Computed values

According to RPBE//r2SCAN+rVV10, the reaction SiMe2(nOct)(NMe2) → C12H28NSi* + H* (by C-H scission, on the surface's metal atoms; SiMe2(nOct)(NMe2) = (dimethylamino)dimethyl(octyl)silane) on TiN(100) (clean surface) (simulation cell cross-section 1.78 nm²) (remark: r2SCAN+rVV10 missed its lab check on barriers; crowded by its periodic images) has a transition-state energy relative to the adsorbed state of 2.01 eV and a transition-state level, with the zero of energy at the separated reactants of 3.11 eV.
According to r2SCAN+rVV10, the reaction C10H23OSi* + H* → C10H24OSi at a full inhibitor layer of (dimethylamino)dimethyl(octyl)silane (bound by SiMe2(nOct)(NMe2) + H* → SiC10H23* + C2H7N; 2.8 per nm²) on amorphous SiO2 with 4.1 OH per nm² (1.45 nm² cell) (remark: this method missed its lab check on layers' densities and losses; a higher saddle may lie on the way; an unconfirmed saddle; one patch of a glass that a learned potential made; the slab has a lower form) has a kinetic barrier of 1.78 eV.
At the rev-vdW-DF2//r2SCAN+rVV10 level, the reaction [C6H5N]H* + Cu(hfac)2 → [C6H5N]Cu(hfac)* + Hhfac (Cu(hfac)2 = bis(hexafluoroacetylacetonato)copper) at a full inhibitor layer of aniline (bound by aniline → C6H6N* + ½ H2; 5.4 per nm²) on clean (111) surface of copper (simulation cell cross-section 1.48 nm²) (remark: not checked against measurements; a lower path may exist; crowded by its periodic images; from a constrained structure, not a true saddle) shows a transition-state energy relative to the adsorbed state of 6.20 eV.
At the optB88-vdW//r2SCAN+rVV10 level, the reaction HfCp(NMe2)3 → C11H22HfN3* + H* (by C-H scission, on the surface's metal atoms; HfCp(NMe2)3 = (cyclopentadienyl)tris(dimethylamido)hafnium) on (0001) face of ruthenium with atomic oxygen adsorbed in one of every four hcp hollows (2×2 periodicity) (simulation cell cross-section 1.01 nm²) (remark: r2SCAN+rVV10 missed its lab check on barriers; crowded by its periodic images; the adsorbed molecule has a nearly broken bond) shows a transition-state energy relative to the adsorbed state of 0.66 eV.
According to rev-vdW-DF2//r2SCAN+rVV10, the reaction O-H* + MoCl5 → O-MoCl4* + HCl at a full inhibitor layer of acetylacetone (enol) (bound by Hacac + OH* → C5H7O2* + H2O; 3.3 per nm²) on amorphous HfO2 surface bearing 6.7 OH groups per nm² (simulation cell cross-section 1.19 nm²) (remark: not checked against measurements; an electron may have moved between the precursor and the surface; from a constrained structure, not a true saddle; one patch of a glass that a learned potential made; the adsorbed precursor is ionized, so this holds only at about one per cell) has a transition-state energy relative to the adsorbed state of 1.09 eV.
At the RPBE//r2SCAN+rVV10 level, the reaction C3H7O* + H2O → iPrOH + OH* at a full inhibitor layer of isopropanol (bound by iPrOH → C3H7O* + ½ H2; 4.0 per nm²) on clean (110) surface of tungsten (simulation cell cross-section 1.48 nm²) (remark: r2SCAN+rVV10 missed its lab check on layers' densities and losses; includes a rearrangement of the surface; the top comes before the co-reactant splits) shows a transition-state energy relative to the adsorbed state of 0.12 eV.
According to rev-vdW-DF2//r2SCAN+rVV10, the reaction Ru(EtCp)* + H2 → RuH* + EtCpH on amorphous MoO3 with 4.1 OH per nm² (a model of molybdenum's native oxide), carrying the product of O-H* + Ru(EtCp)(dmpd) → O-Ru(EtCp)* + Hdmpd (simulation cell cross-section 1.46 nm²) (remark: not checked against measurements; from a constrained structure, not a true saddle; one patch of a glass that a learned potential made; the precursor's own reaction is doubtful) has a transition-state energy relative to the adsorbed state of 0.93 eV and a transition-state level, with the zero of energy at the separated reactants of 0.83 eV.
At the HSE06-D3(BJ)//r2SCAN+rVV10 level, the reaction C10H23OSi* + H2 → C10H24OSi + H* at a full inhibitor layer of (dimethylamino)dimethyl(octyl)silane (bound by SiMe2(nOct)(NMe2) + H* → SiC10H23* + C2H7N; 2.7 per nm²) on amorphous Al2O3 surface bearing 7.2 OH groups per nm² (simulation cell cross-section 1.11 nm²) (remark: r2SCAN+rVV10 missed its lab check on layers' densities and losses; crowded by its periodic images; includes a surface proton's move; one patch of a glass that a learned potential made; the slab has a lower form) shows a transition-state energy relative to the adsorbed state of 1.80 eV.
At the HSE06-D3(BJ)//r2SCAN+rVV10 level, the reaction Ge-H* + SiCl4 → Ge-Cl* + SiHCl3 on Ge(100)-(2×1), with one H on each dimer atom (1.28 nm² cell) (remark: r2SCAN+rVV10 missed its lab check on barriers) shows a transition-state energy relative to the adsorbed state of 1.43 eV and a transition-state level, with the zero of energy at the separated reactants of 0.93 eV.
According to optB88-vdW//r2SCAN+rVV10, the reaction [C4H9S]* + Ta(NtBu)(NMe2)3 → NMe2* + [C4H9S]Ta(NtBu)(NMe2)2 (Ta(NtBu)(NMe2)3 = (tert-butylimido)tris(dimethylamido)tantalum) at a full inhibitor layer of butanethiol (bound by BuSH → C4H9S* + ½ H2; 5.9 per nm²), less one molecule per cell, on clean (110) surface of molybdenum (simulation cell cross-section 1.54 nm²) (remark: not checked against measurements; a structure isn't fully relaxed; a surface atom is drawn up, over an unknown barrier; from a constrained structure, not a true saddle; its electronic state is in doubt) has a transition-state energy relative to the adsorbed state of 6.41 eV.
At the ωB97M-V//r2SCAN+rVV10 level, the reaction Mo(PhEt)2 → Mo(PhEt)* + PhEt (Mo(PhEt)2 = bis(ethylbenzene)molybdenum) on β-Si3N4(0001) slab carrying 6.0 OH and 6.0 NH surface groups per nm² (simulation cell cross-section 1.50 nm²) (remark: r2SCAN+rVV10 missed its lab check on barriers; a higher saddle may lie on the way; a lower path may exist; the slab has a lower form) shows a transition-state energy relative to the adsorbed state of 2.41 eV and a transition-state level, with the zero of energy at the separated reactants of 1.38 eV.
At the rev-vdW-DF2//r2SCAN+rVV10 level, the reaction Si-H* + MoCl5 → Si-Cl* + MoHCl4 on 4H-SiC(0001):H (one Si–H bond per topmost Si) (simulation cell cross-section 0.98 nm²) (remark: r2SCAN+rVV10 missed its lab check on barriers; on the hexagonally stacked one of this polytype's two terraces) shows a transition-state energy relative to the adsorbed state of 1.41 eV and a transition-state level, with the zero of energy at the separated reactants of 1.06 eV.
At the rev-vdW-DF2//r2SCAN+rVV10 level, the reaction RuO3(OH)* + H2 → RuHO2(OH)2* on disordered RuO2 layer on Ru(0001), with 3.8 OH per nm² (a model of ruthenium's native oxide), carrying the product of O-H* + RuO4 → O-RuO3(OH)* (simulation cell cross-section 1.57 nm²) (remark: not checked against measurements; its electronic state is in doubt; one patch of a glass that a learned potential made; the reference surface relaxed to a lower form; the surface rearranged as it relaxed) shows a transition-state energy relative to the adsorbed state of 0.99 eV, a transition-state level, with the zero of energy at the separated reactants of 1.01 eV and a reaction energy from the separated reactants to the adsorbed products of -0.29 eV.
According to rev-vdW-DF2//r2SCAN+rVV10, the reaction Mo(PhEt)2 → C16H19Mo* + H* (by C-H scission, on the surface's metal atoms; Mo(PhEt)2 = bis(ethylbenzene)molybdenum) on pristine cubic TaN(100), distorted (simulation cell cross-section 1.54 nm²) (remark: r2SCAN+rVV10 missed its lab check on barriers; a higher saddle may lie on the way; a structure isn't fully relaxed; its electronic state is in doubt; the adsorbed molecule has a nearly broken bond; the ideal slab's distortion is peculiar to this cell) has a transition-state energy relative to the adsorbed state of 0.56 eV.
At the r2SCAN+rVV10 level, the reaction Ru(PhEt)(Et-chd) → Ru(PhEt)* + Et-chd* (Ru(PhEt)(Et-chd) = (1-ethyl-1,4-cyclohexadiene)(ethylbenzene)ruthenium) on bare Co(0001) (1.47 nm² cell) (remark: this method missed its lab check on barriers; from a constrained structure, not a true saddle; the adsorbed molecule has a nearly broken bond) shows a transition-state energy relative to the adsorbed state of 0.95 eV.
According to r2SCAN+rVV10, the reaction O-H* + MoCl5 → O-MoCl4* + HCl at a full inhibitor layer of (dimethylamino)trimethylsilane (bound by SiMe3(NMe2) + H* → SiC3H9* + C2H7N; 3.4 per nm²), less one molecule per cell, on OH- and H-passivated Si(100)-(2×1) with one of each on every dimer and the OH groups lined up on a single side of the row (simulation cell cross-section 1.18 nm²) (remark: not checked against measurements; an electron may have moved between the precursor and the surface; its electronic state is in doubt) has a transition-state energy relative to the adsorbed state of 1.43 eV.
According to HSE06-D3(BJ)//r2SCAN+rVV10, the reaction Ru(chd)(cymene·H)* + H2 → Ru(cymene·H)(H2)* + chd on amorphous WO3 with 4.1 OH per nm² (a model of tungsten's native oxide), carrying the product of O-H* + Ru(cymene)(chd) → O-Ru(chd)(cymene·H)* (simulation cell cross-section 1.46 nm²) (remark: not checked against measurements; a higher saddle may lie on the way; a lower path may exist; an unconfirmed saddle; one patch of a glass that a learned potential made) has a transition-state energy relative to the adsorbed state of 1.05 eV and a transition-state level, with the zero of energy at the separated reactants of 0.97 eV.
At the r2SCAN+rVV10 level, the reaction GeCl4 → GeCl3* + Cl* (opening one of the surface's Si-Ge bonds) on Si0.5Ge0.5(100)-(2×1):H (1 H per dimer atom) (simulation cell cross-section 1.22 nm²) (remark: this method missed its lab check on barriers; a lower path may exist; one random arrangement of the alloy; other bonds change too) shows a transition-state energy relative to the adsorbed state of 1.58 eV and a transition-state level, with the zero of energy at the separated reactants of 1.23 eV.
At the rev-vdW-DF2//r2SCAN+rVV10 level, the reaction Ru(C6H6)(chd·H)* + H2 → RuH(C6H6)* + chd·H2 on amorphous TiO2 with 4.1 OH per nm², carrying the product of O-H* + Ru(C6H6)(chd) → O-Ru(C6H6)(chd·H)* (1.46 nm² cell) (remark: not checked against measurements; a lower path may exist; one patch of a glass that a learned potential made) shows a transition-state energy relative to the adsorbed state of 1.11 eV and a transition-state level, with the zero of energy at the separated reactants of 1.02 eV.